Calculated properties

Crystal & Symmetry & Case & Theory & Remark & Classical capture barrier from the configuration-coordinate curves (hole capture at charge +1) [eV] \\
\hline
monoclinic HfO2 & P21/c & interstitial H next to interstitial N, net spin 0 μB at charge +2 and 1 μB at charge +1, in a metastable form at charge +2 & HISS & one charge is never the lowest (negative U); one vibration describes it poorly; the host also self-traps holes; such barriers missed their lab check, and real ones can be far lower & 0.01 \\